Q: What does LAK on r2SCAN geometries give for bulk AlN (P63mc) in which germanium occupies 6.25% of the aluminum positions (impurity density 3.0×10²¹ cm⁻³) (periodically repeated neutral dopants, lattice constants fixed at the undoped r2SCAN values, no SOC) (remark: not checked against measurements; its carriers are neither clearly free nor bound)?
A: The mean energy of the majority-spin Ge p level in the conduction band (above the valence band edge) is 6.28 eV, the bottom of the majority-spin Ge p level in the conduction band (above the valence band edge) is 5.74 eV, the top of the majority-spin Ge p level in the conduction band (above the valence band edge) is 6.79 eV, the filling of the majority-spin Ge p level in the conduction band is 0.0 % and the share on Ge of the majority-spin Ge p level in the conduction band is 30 %.